Calculated properties

According to DFT-PBE, the (11-20) surface of HfZr (P-6m2) (9.7 Å film) has a mean nearest-neighbour (NN) spacing of 3.043 angstrom, a z<sub>max</sub> − z<sub>min</sub> of the slab's atomic positions of 7.784 angstrom and a min. internuclear distance of 3.011 angstrom.

At the DFT-PBE level, the (110) face of MoReS<sub>2</sub>Te<sub>2</sub> (Imm2, No. 44) (5.1 Å slab) shows a mean nearest-neighbour (NN) spacing of 2.483 angstrom, a z<sub>max</sub> − z<sub>min</sub> of the slab's atomic positions of 3.936 angstrom and a min. internuclear distance of 2.320 angstrom.

At the DFT-PBEsol level, the (100) face of Si<sub>3</sub>CGe<sub>2</sub> (Imm2, No. 44) (5.4 Å slab) shows a mean nearest-neighbour (NN) spacing of 2.057 angstrom, a z<sub>max</sub> − z<sub>min</sub> of the slab's atomic positions of 4.557 angstrom and a min. internuclear distance of 1.803 angstrom.

At the DFT-PBE level, the (001) face of bismuth gallium oxide (BiGaO<sub>3</sub>) (C2/m, No. 12) (13.8 Å slab) shows a mean nearest-neighbour (NN) spacing of 2.049 angstrom and a z<sub>max</sub> − z<sub>min</sub> of the slab's atomic positions of 11.26 angstrom.

According to DFT-PBE, the (11-20) face of ordered Mg<sub>0.5</sub>Cd<sub>0.5</sub>Se (P3m1, No. 156) (6.5 Å slab) has a mean nearest-neighbour (NN) spacing of 2.570 angstrom, a z<sub>max</sub> − z<sub>min</sub> of the slab's atomic positions of 4.723 angstrom and a min. internuclear distance of 2.521 angstrom.

According to DFT-PBEsol, the (001) surface of PtPdTe4 (P21/c) (6.6 Å film) has a mean nearest-neighbour (NN) spacing of 2.680 angstrom, a z<sub>max</sub> − z<sub>min</sub> of the slab's atomic positions of 5.093 angstrom and a min. internuclear distance of 2.665 angstrom.

At the PBE+D3(BJ) level, a sheet of tetradymite-type Sb2SeTe2 (R-3m) (2 layers) shows a mean nearest-neighbour (NN) spacing of 2.977 angstrom, a vertical distance between the top and bottom atoms of 16.90 angstrom and an average layer spacing d<sub>avg</sub> of 9.841 angstrom.

According to PBE+D3(BJ), a nanosheet of Sc<sub>2</sub>F<sub>3</sub>Br<sub>3</sub> (R3, No. 146) (5-layer-thick film) has a mean nearest-neighbour (NN) spacing of 2.283 angstrom, a vertical distance between the top and bottom atoms of 24.96 angstrom and an average layer spacing d<sub>avg</sub> of 5.584 angstrom.